First-principles data

an isolated pair of neutral Cl and Sb atoms, lowest electronic state found, spin-unrestricted by scalar-relativistic r2SCAN -> ⟨S²⟩ at 2 Å 2.01, ⟨S²⟩ at 2.2 Å 2.01
an isolated pair of neutral F and Mg atoms, lowest electronic state found, spin-unrestricted by scalar-relativistic r2SCAN -> ⟨S²⟩ at 0.4 Å 3.75, ⟨S²⟩ at 0.45 Å 0.78, ⟨S²⟩ at 0.5 Å 0.78, ⟨S²⟩ at 0.6 Å 0.77, ⟨S²⟩ at 0.7 Å 0.77, ⟨S²⟩ at 0.8 Å 0.76
an isolated pair of neutral Mn and Ag atoms, lowest electronic state found, spin-unrestricted by scalar-relativistic r2SCAN -> ⟨S²⟩ at 1.2 Å 2.01, ⟨S²⟩ at 1.3 Å 6.02, ⟨S²⟩ at 1.4 Å 6.02, ⟨S²⟩ at 1.5 Å 12.03, ⟨S²⟩ at 1.6 Å 12.03, ⟨S²⟩ at 1.8 Å 12.03
isolated system of one neutral magnesium atom and one neutral xenon atom, lowest-energy state found, separate α and β spatial orbitals by scalar-relativistic r2SCAN -> ⟨S²⟩ at 0.2 Å 0.00, ⟨S²⟩ at 0.25 Å 0.00, ⟨S²⟩ at 0.3 Å 0.00, ⟨S²⟩ at 0.35 Å 0.00, ⟨S²⟩ at 0.4 Å 2.01, ⟨S²⟩ at 0.45 Å 6.01